compound	system	theory	remark	result
polar orthorhombic (Pca21) ZrO2 with Ti on 6.25% of the cation sites	stress-free, one quasi-random Zr30Ti2O64 cell, single domain, axis 1 the long one and 3 along the polarization as counted from fluorite	LDA	not checked against measurements	piezoelectric constant e$_{33}$ -1.92 C/m2; piezoelectric constant e$_{31}$ -1.68 C/m2; piezoelectric constant e$_{32}$ -1.98 C/m2; piezoelectric constant e$_{15}$ -0.30 C/m2; piezoelectric constant e$_{24}$ 0.81 C/m2
polar orthorhombic (Pca21) ZrO2	(101) film at -1% biaxial strain, single domain, axis 1 the long one and 3 along the polarization as counted from fluorite	LDA	not checked against measurements	piezoelectric constant e$_{33}$ -1.95 C/m2; piezoelectric constant e$_{31}$ -1.13 C/m2; piezoelectric constant e$_{32}$ -1.91 C/m2; piezoelectric constant e$_{15}$ -0.18 C/m2; piezoelectric constant e$_{24}$ 0.75 C/m2
gadolinium-doped wurtzite AlN (33.3% of cation sites)	zero stress, single Al$_{32}$Gd$_{16}$N$_{48}$ SQS, monodomain state	LDA	not checked against measurements	piezoelectric constant e$_{33}$ 2.01 C/m2; piezoelectric constant e$_{31}$ -0.81 C/m2; piezoelectric constant e$_{15}$ -0.47 C/m2; piezoelectric stress constant e$_{31}$,f of a clamped thin film -1.89 C/m2
Pca2₁ ZrO$_2$ with 3.12% Ca on cation sites, compensated by vacancies on 1.56% of O sites	single-domain (111) epitaxial film at -2% in-plane biaxial strain, single Zr$_{31}$CaO$_{63}$ SQS, 1 ∥ long axis, 3 ∥ polarization defined relative to the fluorite phase	r2SCAN	not checked against measurements	piezoelectric constant e$_{33}$ -1.81 C/m2; piezoelectric constant e$_{31}$ -1.15 C/m2; piezoelectric constant e$_{32}$ -2.03 C/m2; piezoelectric constant e$_{15}$ -0.15 C/m2; piezoelectric constant e$_{24}$ 0.72 C/m2
La,Ta-codoped polar orthorhombic ZrO$_2$ (Pca2₁) with 6.25% La and 6.25% Ta on the cation sites	single-domain (001) epitaxial film at -2% in-plane biaxial strain, single Zr$_{28}$La$_2$Ta$_2$O$_{64}$ SQS, 1 ∥ long axis, 3 ∥ polarization defined relative to the fluorite phase	PBEsol	not checked against measurements	piezoelectric constant e$_{33}$ -1.14 C/m2; piezoelectric constant e$_{31}$ -0.82 C/m2; piezoelectric constant e$_{32}$ -1.65 C/m2; piezoelectric constant e$_{15}$ -0.02 C/m2; piezoelectric constant e$_{24}$ 1.03 C/m2
Mg-W co-doped wurtzite AlN with 25% Mg and 8.33% W on the cation sites	zero stress, single Al$_{32}$Mg$_{12}$W$_4$N$_{48}$ SQS, monodomain state	LDA	not checked against measurements; the gap is narrow, which makes responses unsure	piezoelectric constant e$_{33}$ 2.07 C/m2; piezoelectric constant e$_{31}$ -0.59 C/m2; piezoelectric constant e$_{15}$ -0.33 C/m2; piezoelectric stress constant e$_{31}$,f of a clamped thin film -1.57 C/m2
polar orthorhombic (Pca21) ZrO2 with Nb on 3.12% of the cation sites and N on 1.56% of the anion sites	stress-free, one quasi-random Zr31NbO63N cell, single domain, axis 1 the long one and 3 along the polarization as counted from fluorite	HSE06	not checked against measurements	piezoelectric constant e$_{33}$ -1.44 C/m2; piezoelectric constant e$_{31}$ -2.28 C/m2; piezoelectric constant e$_{32}$ -1.96 C/m2; piezoelectric constant e$_{15}$ -0.37 C/m2; piezoelectric constant e$_{24}$ 0.70 C/m2
wurtzite GaN with B on 6.25% of the cation sites	stress-free, one quasi-random Ga45B3N48 cell, single domain	r2SCAN+rVV10	not checked against measurements	piezoelectric constant e$_{33}$ 0.69 C/m2; piezoelectric constant e$_{31}$ -0.40 C/m2; piezoelectric constant e$_{15}$ -0.27 C/m2; piezoelectric stress constant e$_{31}$,f of a clamped thin film -0.57 C/m2
wurtzite-type ZnO	monodomain (0001) layer at a biaxial strain of -2%	r2SCAN+rVV10	not checked against measurements	piezoelectric constant e$_{33}$ 1.10 C/m2; piezoelectric constant e$_{31}$ -0.81 C/m2; piezoelectric constant e$_{15}$ -0.62 C/m2; piezoelectric stress constant e$_{31}$,f of a clamped thin film -1.34 C/m2
Mg-Ti co-doped wurtzite AlN with 25% Mg and 25% Ti on the cation sites	zero stress, single Al$_{24}$Mg$_{12}$Ti$_{12}$N$_{48}$ SQS, monodomain state	r2SCAN+rVV10	not checked against measurements	piezoelectric constant e$_{33}$ 2.08 C/m2; piezoelectric constant e$_{31}$ -0.58 C/m2; piezoelectric constant e$_{15}$ -0.19 C/m2; piezoelectric stress constant e$_{31}$,f of a clamped thin film -1.82 C/m2
gadolinium-doped wurtzite AlN (33.3% of cation sites)	(0001)-oriented film at +1% biaxial strain, single Al$_{32}$Gd$_{16}$N$_{48}$ special quasirandom structure, monodomain	r2SCAN	not checked against measurements	piezoelectric constant e$_{33}$ 1.93 C/m2; piezoelectric constant e$_{31}$ -0.70 C/m2; piezoelectric constant e$_{15}$ -0.36 C/m2; piezoelectric stress constant e$_{31}$,f of a clamped thin film -1.65 C/m2
wurtzite GaN with Nd on 4.17% of the cation sites	stress-free, one quasi-random Ga46Nd2N48 cell, single domain	LDA	not checked against measurements	piezoelectric constant e$_{33}$ 0.89 C/m2; piezoelectric constant e$_{31}$ -0.48 C/m2; piezoelectric constant e$_{15}$ -0.35 C/m2; piezoelectric stress constant e$_{31}$,f of a clamped thin film -0.73 C/m2
Mg-Si co-doped wurtzite Al$_{0.67}$Sc$_{0.33}$N with 4.17% Mg and 4.17% Si on the cation sites	zero stress, single Al$_{28}$Sc$_{16}$Si$_2$Mg$_2$N$_{48}$ SQS, monodomain state	r2SCAN+rVV10	not checked against measurements	piezoelectric constant e$_{33}$ 2.47 C/m2; piezoelectric constant e$_{31}$ -0.72 C/m2; piezoelectric constant e$_{15}$ -0.26 C/m2; piezoelectric stress constant e$_{31}$,f of a clamped thin film -2.32 C/m2
Zn-Ti co-doped wurtzite AlN with 8.33% Zn and 8.33% Ti on the cation sites	zero stress, single Al$_{40}$Zn$_4$Ti$_4$N$_{48}$ SQS, monodomain state	PBEsol	not checked against measurements	piezoelectric constant e$_{33}$ 1.83 C/m2; piezoelectric constant e$_{31}$ -0.63 C/m2; piezoelectric constant e$_{15}$ -0.29 C/m2; piezoelectric stress constant e$_{31}$,f of a clamped thin film -1.32 C/m2
B-Y co-doped wurtzite AlN with 16.7% B and 16.7% Y on the cation sites	zero stress, single Al$_{32}$B$_8$Y$_8$N$_{48}$ SQS, monodomain state	LDA	not checked against measurements	piezoelectric constant e$_{33}$ 2.03 C/m2; piezoelectric constant e$_{31}$ -0.49 C/m2; piezoelectric constant e$_{15}$ -0.39 C/m2; piezoelectric stress constant e$_{31}$,f of a clamped thin film -1.32 C/m2
wurtzite Al0.75Sc0.25N with Zn on 2.08% of the cation sites and Si on 2.08% of the cation sites	stress-free, one quasi-random Al34Sc12SiZnN48 cell, single domain	r2SCAN+rVV10	not checked against measurements	piezoelectric constant e$_{33}$ 2.14 C/m2; piezoelectric constant e$_{31}$ -0.70 C/m2; piezoelectric constant e$_{15}$ -0.29 C/m2; piezoelectric stress constant e$_{31}$,f of a clamped thin film -1.78 C/m2
polar orthorhombic (Pca21) ZrO$_2$ with 6.25% Si on the cation sites, the dopants filling adjacent cation planes in turn, normal to the b axis	zero stress, Zr$_{30}$Si$_2$O$_{64}$ supercell, single domain, axis 1 ∥ long axis, axis 3 ∥ P (fluorite reference)	HSE06	not checked against measurements	piezoelectric constant e$_{33}$ -1.93 C/m2; piezoelectric constant e$_{31}$ -1.84 C/m2; piezoelectric constant e$_{32}$ -1.43 C/m2; piezoelectric constant e$_{15}$ -0.34 C/m2; piezoelectric constant e$_{24}$ 1.10 C/m2
boron-doped wurtzite Al$_{0.75}$Sc$_{0.25}$N (8.33% of cation sites)	(0001)-oriented film at -2% biaxial strain, single Al$_{32}$Sc$_{12}$B$_4$N$_{48}$ special quasirandom structure, monodomain	PBEsol	not checked against measurements	piezoelectric constant e$_{33}$ 1.82 C/m2; piezoelectric constant e$_{31}$ -0.62 C/m2; piezoelectric constant e$_{15}$ -0.43 C/m2; piezoelectric stress constant e$_{31}$,f of a clamped thin film -1.45 C/m2
Pca2₁ ZrO$_2$ with 6.25% Be on cation sites, compensated by vacancies on 3.12% of O sites	cell and ions relaxed to zero stress, single Zr$_{30}$Be$_2$O$_{62}$ SQS cell, single-domain state, 1 along the long axis, 3 along P measured from the fluorite phase	PBEsol	not checked against measurements	piezoelectric constant e$_{33}$ -0.89 C/m2; piezoelectric constant e$_{31}$ -1.08 C/m2; piezoelectric constant e$_{32}$ -1.23 C/m2; piezoelectric constant e$_{15}$ -0.16 C/m2; piezoelectric constant e$_{24}$ 0.62 C/m2
polar orthorhombic (Pca21) HfO$_2$ with Ce on 6.25% of the cation sites	single-domain (001) epitaxial film at +3% in-plane biaxial strain, single Hf$_{30}$Ce$_2$O$_{64}$ SQS, 1 ∥ long axis, 3 ∥ polarization defined relative to the fluorite phase	r2SCAN+rVV10	not checked against measurements	piezoelectric constant e$_{33}$ -2.61 C/m2; piezoelectric constant e$_{31}$ -4.14 C/m2; piezoelectric constant e$_{32}$ -2.26 C/m2; piezoelectric constant e$_{15}$ -0.79 C/m2; piezoelectric constant e$_{24}$ 0.25 C/m2
polar orthorhombic (Pca21) ZrO2 with Ce on 6.25% of the cation sites	(111) film at +3% biaxial strain, one quasi-random Zr30Ce2O64 cell, single domain, axis 1 the long one and 3 along the polarization as counted from fluorite	r2SCAN+rVV10	not checked against measurements	piezoelectric constant e$_{33}$ -2.26 C/m2; piezoelectric constant e$_{31}$ -3.65 C/m2; piezoelectric constant e$_{32}$ -3.01 C/m2; piezoelectric constant e$_{15}$ -0.36 C/m2; piezoelectric constant e$_{24}$ 0.93 C/m2
polar orthorhombic (Pca21) ZrO2 with Sc on 6.25% of the cation sites and compensating vacancies on 1.56% of the O sites	stress-free, one quasi-random Zr30Sc2O63 cell, single domain, axis 1 the long one and 3 along the polarization as counted from fluorite	PBEsol	not checked against measurements	piezoelectric constant e$_{33}$ -1.35 C/m2; piezoelectric constant e$_{31}$ -1.28 C/m2; piezoelectric constant e$_{32}$ -1.63 C/m2; piezoelectric constant e$_{15}$ -0.21 C/m2; piezoelectric constant e$_{24}$ 0.76 C/m2
Ba,Nb-codoped polar orthorhombic ZrO$_2$ (Pca2₁) with 3.12% Ba and 6.25% Nb on the cation sites	cell and ions relaxed to zero stress, single Zr$_{29}$Nb$_2$BaO$_{64}$ SQS cell, single-domain state, 1 along the long axis, 3 along P measured from the fluorite phase	LDA	not checked against measurements	piezoelectric constant e$_{33}$ -1.90 C/m2; piezoelectric constant e$_{31}$ -1.52 C/m2; piezoelectric constant e$_{32}$ -1.81 C/m2; piezoelectric constant e$_{15}$ -0.17 C/m2; piezoelectric constant e$_{24}$ 0.87 C/m2
polar orthorhombic (Pca21) ZrO2 with Ge on 6.25% of the cation sites, with the dopants filling adjacent cation planes in turn, normal to the polar phase's b axis	stress-free, Zr30Ge2O64 cell, single domain, axis 1 the long one and 3 along the polarization as counted from fluorite	r2SCAN+rVV10	not checked against measurements	piezoelectric constant e$_{33}$ -2.27 C/m2; piezoelectric constant e$_{31}$ -1.84 C/m2; piezoelectric constant e$_{32}$ -2.57 C/m2; piezoelectric constant e$_{15}$ -0.40 C/m2; piezoelectric constant e$_{24}$ 0.79 C/m2